Calculated properties

Ca-Ti-Ir compound CaTi₂Ir₂ (I4/mmm), (103) surface by r2SCAN+rVV10 → surface formation energy 1.84 J m⁻²
Hf₈Ge(CN₂)₃N₁₀ (P3̄m1) by r2SCANh → net spin moment 0.00 μ_B/atom
PbPdO₂ (lead palladium oxide) (Imma), neutral vacancy on the O sublattice by DFT (r2SCAN) → change in total cell magnetization due to one vacancy 0.00 μ_B
Mg36FeIr17 (P4/mmm) by DFT (r2SCAN) → calculated density 7.73 g cm⁻³, decomposition energy (negative if stable) 40 meV per atom, E_coh 3.79 eV/atom, density of states at the Fermi level 0.29 per eV per atom
KSmGeSe₄ (P2₁) by r2SCAN+rVV10 → ΔEf -1.33 eV/atom
titanium tin carbide (Ti₃SnC₄) (Pm3̄m), (111) surface by DFT (r2SCAN) → surface formation energy 1.44 J m⁻²
strontium cobalt molybdenum oxide (Sr₂CoMoO₆) (C2/m) by r2SCAN+U → calculated density 5.71 g cm⁻³, decomposition energy (negative if stable) -26 meV per atom
strontium ruthenium oxide (Sr₂Ru₃O₁₀) (P1̄) by DFT (r2SCAN) → calculated density 5.33 g cm⁻³, decomposition energy (negative if stable) 80 meV per atom, E_coh 5.04 eV/atom